First-principles data

When a surface Si atom (bonded to 3 Si, and to Si of the adsorbate; 1.8 Å below the adsorbate-free surface's top heavy atom) beside reacted Si2H6 (split into ClH3Si (with Cl from the slab, with no bond to the surface) and SiH3 (on Si)) on silicon (100) surface in the 2×1 reconstruction with one chlorine atom bonded to each dimer atom (coverage = 0.85/nm2) is calculated with r2SCAN+rVV10 (remark: other products may be lower), the minimum bond distance r_min(Si–Si) is 2.37 Å, the longest Si-Si bond distance is 2.42 Å and the Si–Si_ads bond length is 2.36 Å.